DFT results

formula; symmetry; theory; result
C10H10N4; P-1; r2SCAN+rVV10; "electrons per atom (filled shells, C 2p) 2.7; band centre from the valence band top (filled shells, C 2p) -5.31 eV; electrons per atom (filled shells, H 1s) 0.7; band centre from the valence band top (filled shells, H 1s) -6.14 eV; electrons per atom (filled shells, N 2p) 3.8; band centre from the valence band top (filled shells, N 2p) -4.08 eV"
monoclinic Ba2ScNpS6; P21/c, #14; r2SCAN+rVV10; "electrons per atom (filled shells, S 3p) 4.8; band centre from the valence band top (filled shells, S 3p) -1.95 eV"
orthorhombic Sr4Pd3Au; Pmm2, #25; r²SCAN; "electrons per atom (filled shells, Pd 4d) 9.7; band centre from the Fermi level (filled shells, Pd 4d) -2.55 eV; electrons per atom (filled shells, Au 5d) 9.8; band centre from the Fermi level (filled shells, Au 5d) -4.89 eV"
orthorhombic Pd3AuGa2; Ibam, #72; r²SCAN; "electrons per atom (filled shells, Ga 4p) 2.1; band centre from the Fermi level (filled shells, Ga 4p) -3.63 eV"